Calculated properties

Ga₂VTi₅ (space group P4̄m2) by r2SCAN → log moment slope with log volume 2.34, hydrostatic bulk modulus 119 GPa
NbCr₃Cu₂S₈ (space group P222₁) by r2SCAN → log moment slope with log volume 0.47, hydrostatic bulk modulus 92.5 GPa
CaYCo4P4 (space group P4/mmm) by r2SCAN → log moment slope with log volume 0.81, hydrostatic bulk modulus 128 GPa
FeIrPt6 (space group I4/mmm) by r2SCAN → log moment slope with log volume 0.34, hydrostatic bulk modulus 268 GPa
Ni4IrCu (space group C2/m) by r2SCAN → log moment slope with log volume 1.47, hydrostatic bulk modulus 226 GPa
Al₂Ga₂Eu (space group I4/mmm) by r2SCAN → log moment slope with log volume -0.04, hydrostatic bulk modulus 66.1 GPa
Ga₆MnY₂ (space group Fm3̄m) by r2SCAN → log moment slope with log volume 1.12, hydrostatic bulk modulus 82.6 GPa
Al₃Rh₄Cr (space group Pmmm) by r2SCAN → log moment slope with log volume 0.66, hydrostatic bulk modulus 207 GPa